Calculated properties

When Rb2CeTe3 (C2/m) is calculated with r2SCAN+rVV10, the volume per atom is 41 Å3/atom.